Computed values

Task: estimate the MACE-MPA-0 (machine-learned potential) result for Ir2Cu [#10].
Answer: lowest zone-center optical phonon frequency (negative if imaginary) 69.55 1/cm

Task: estimate the PBE0 result for MnAs2O6 [#162] (moments aligned ↑↑↓).
Answer: computed VBM–CBM gap 3.84 eV